Formula & System & Theory & Remark & Initial-state contribution to the In 1s binding energy shift from the average over In atoms in the defect-free film [eV] & Initial-state In 1s core-level binding energy shift relative to the same atom in the defect-free structure [eV] \\
\hline
amorphous phase of InGaZnO$_{4}$ (3 K/ps quench) & In atom (bonded to 5 O; 3.41 Å from the defect) at interstitial H (charge -1; as a hydroxyl; nearest metals Ga at 2.4 Å, Ga at 2.4 Å, In at 2.6 Å, In at 2.7 Å and In at 2.9 Å) & r2SCAN & not checked against measurements; a learned potential made the glass; metals trap two of the electrons, and in HSE06 such forms are almost never as stable as charge +1; without the cell's charged background, about 0.2 eV higher per unit of positive charge; with the core hole its sign may differ & 0.48 & 0.01 \\